{"compound": "bare Cu(100)", "system": "surface Cu atom (bonded to 8 Cu, and to O of the adsorbate; 0.1 Å above the adsorbate-free surface's top heavy atom) beside intact adsorbed EtOH, coverage 0.99 per nm²", "method": "RPBE ΔSCF on r²SCAN+rVV10 geometries", "core-level Cu 2p3/2 binding energy (from the Fermi level, calibrated to one measured line) [eV]": 932.33, "core-level Cu 2p3/2 binding-energy shift (relative to the substrate's own line) [eV]": -0.48}